Simulation summary

[r2SCAN meta-GGA] H interstitial defect near the Al2O3–In0.5Ga0.5As(110) interface, 6.0 Å into the amorphous Al2O3 from interface 2, the lower (110) face of In0.5Ga0.5As against Al2O3, bonded to 1 O at charge +1, bonded to 2 Al at charge -1 (remark: one site in one model; one charge is only metastable; includes a wider rearrangement of the stack; its depth differs with its charge; the same calculation in HSE06 missed its lab check): E_t − E_v (+1/-1), In0.5Ga0.5As = -0.08 eV
[r2SCAN meta-GGA] vacant In site close to the coherent, pseudomorphic In0.5Ga0.5As/InP(001) interface, 5.1 Å into the In0.5Ga0.5As from interface 1, at a site bonded to 4 As (remark: one site in one model; one charge is only metastable; the defect moves or rebonds away from this site; not converged with the cell's size; the same calculation in HSE06 missed its lab check): E_t − E_v (+3/+1), In0.5Ga0.5As = -0.21 eV, E_t − E_v (+2/+1), In0.5Ga0.5As = -0.44 eV, E_t − E_v (+1/0), In0.5Ga0.5As = 0.53 eV, E_t − E_v (+1/-2), In0.5Ga0.5As = 0.23 eV